First-principles data

crystal  space group  case  functional  remark  result
InGa3N4  P-4m2  +2.4% biaxial strain in the (001) plane, other dimensions held  SevenNet-l3i5 (machine-learned potential)  -  lowest ω_opt(Γ) (< 0 if imaginary) 109.4 cm^-1
cubic rubidium trifluoromanganate  -  -  PBEsol  not the ground state  volume 15.2 Å³/atom